Compound  System  Theory  Remark  Electric quadrupole coupling constant C_Q of the O-17 nucleus [MHz]
amorphous InGaZnO₄ quenched at 270 K/ps  O atom (bonded to 1 In, 1 Ga and 1 Zn; to 2 In, 1 Ga and 1 Zn without the defect; 1.81 Å from the defect) at interstitial H (charge -1; as a hydroxyl; nearest metals Ga at 2.4 Å, In at 2.5 Å, Zn at 2.5 Å, In at 2.8 Å and In at 2.8 Å)  HSE06 on r2SCAN geometries  such values missed their lab check; a learned potential made the glass; metals trap two of the electrons, and in HSE06 such forms are almost never as stable as charge +1; includes a lasting rearrangement of the glass  4.33